Computed values

## monoclinic KOsOBr<sub>4</sub> [C2/m]
TASK results
remark: doubtful: the average over energy may be far from the value at the Fermi level itself, and can even change the other way
density of states within about 0.2 eV of the Fermi level: 0.841 states/eV per atom

## tetragonal CaMg<sub>2</sub>AgSi [I4mm]
PBEsol results
density of states within about 0.2 eV of the Fermi level: 0.422 states/eV per atom

## tetragonal Sc<sub>3</sub>Co<sub>2</sub>Zn [P4/mmm]
PBEsol results
remark: not the ground state; doubtful
density of states within about 0.2 eV of the Fermi level: 0.649 states/eV per atom
shear modulus (Hill average): 45.72 GPa
Young's modulus (Hill average): 120.4 GPa
elastic constant C11: 163.8 GPa
elastic constant C12: 92.69 GPa
elastic constant C13: 81.90 GPa

## CsEuTe2 [P63/mmc], -2.4% uniaxial strain along [0001]
PBEsol results
density of states within about 0.2 eV of the Fermi level: 1.327 states/eV per atom
spin polarisation near the Fermi level: 82.15 %
largest spin moment on one atom: 6.352 μB
energy relative to the unstrained cell: 1.703 meV/atom
uniaxial stress, positive in tension: -0.581 GPa

## orthorhombic TiCoPtAl [Pmma], +0.75% uniaxial strain along [010]
r2SCAN results
density of states within about 0.2 eV of the Fermi level: 0.620 states/eV per atom
energy relative to the unstrained cell: 0.331 meV/atom
uniaxial stress, positive in tension: 0.916 GPa

## Sr2In6Si [P-3m1]
r2SCAN results
density of states within about 0.2 eV of the Fermi level: 0.416 states/eV per atom
shear modulus (Hill average): 19.76 GPa
Young's modulus (Hill average): 51.36 GPa
elastic constant C11: 67.93 GPa
elastic constant C12: 29.14 GPa
elastic constant C13: 29.87 GPa

## orthorhombic UCo<sub>2</sub>Ni<sub>2</sub>Pb [Imm2]
BEEF-vdW results
remark: doubtful: the average over energy may be far from the value at the Fermi level itself, and can even change the other way
density of states within about 0.2 eV of the Fermi level: 1.382 states/eV per atom

## tetragonal TiNi<sub>5</sub>As [P4/mmm]
MS2 results
density of states within about 0.2 eV of the Fermi level: 0.449 states/eV per atom

## tetragonal Ir<sub>2</sub>PdZn<sub>5</sub> [I4/mmm]
r2SCAN results
density of states within about 0.2 eV of the Fermi level: 0.256 states/eV per atom

## rhombohedral TcCuF<sub>6</sub> [R-3], +1.5% biaxial strain in the (0001) plane, other dimensions held
OFR2 results
remark: doubtful: the average over energy may be far from the value at the Fermi level itself, and can even change the other way
density of states within about 0.2 eV of the Fermi level: 1.528 states/eV per atom

## orthorhombic CaLa<sub>2</sub>CoBi [Imma], -1% biaxial strain in the (001) plane
PBEsol results
density of states within about 0.2 eV of the Fermi level: 0.652 states/eV per atom
energy relative to the unstrained cell: 1.897 meV/atom
mean in-plane stress, positive in tension: -1.092 GPa

## tetragonal Au<sub>2</sub>CuSbS<sub>4</sub> [I-42m]
WC results
density of states within about 0.2 eV of the Fermi level: 0.354 states/eV per atom